[r²SCAN+rVV10] CoSn3Ge8Te12 (P1): maximum on-site magnetic moment = 1.99 Bohr magnetons, Js = 0.00 T, spin polarization ratio at the Fermi energy (absolute value) = 0.00 %, energy gain of the FM state over the most stable alternative spin configuration = -9 meV per magnetic atom
[DFT (r2SCAN)] Na2Pt3B (P4_332), no spin: formation energy = -0.35 eV/atom
[r²SCAN+D4] TbBiSe3 (R3m) (remark: 4f levels left out): computed band gap Eg = 1.43 eV
[r²SCAN+rVV10] defect chalcopyrite mercury thiogallate (I-4), (100)-oriented surface (remark: about 0.6 eV less on a face of like energy): semilocal electron affinity χ = E_vac − EC = 5.05 eV, ionisation potential from a semi-local functional = 7.12 eV
[DD-r²SCANH with spin-orbit coupling] Mg2Zn3SeS4 (Imm2): computed band gap Eg = 3.92 eV
[DFT (r2SCAN)] Tb2Er3Si4 (P2_1/c): volume = 22.7 Å^3/atom
[r²SCAN+rVV10] rosiaite-type calcium metaantimonate: rigidity modulus = 59 GPa, tensile modulus = 152 GPa
[DFT (r2SCAN)] HfZrO (P2_1/c), Va(O)^{×} defect, O-rich: E_f = 5.66 eV
[the study of a defect in HSE06 (with r²SCAN's lattice and size correction)] 24R-silicon carbide, Fe(Si) defect: donor level below the CBM (HSE06) = 2.22 eV, EA − E_VBM of the defect (HSE06) = 0.99 eV, HSE06 depth of the defect's deepest level from the nearer band edge = 0.99 eV
[DFT (r2SCAN)] CuZr4S8 (P3m1): incompressibility = 47 GPa
[DFT (r2SCAN)] Al2MoO6 (P42/mnm): E_form of the lowest-energy stoichiometric antisite pair = 1.24 eV
[DFT (r2SCAN)] GeSiSe4 (I-4): volume = 27.3 Å^3/atom